When AlCd3Pt4 (space group No. 139) is calculated with GGA-PBEsol, the volume per atom is 16.1 Å³/atom.
When Ca2FeN2 (space group No. 12) is calculated with GGA-PBEsol (remark: not the ground state), the volume per atom is 14.7 Å³/atom.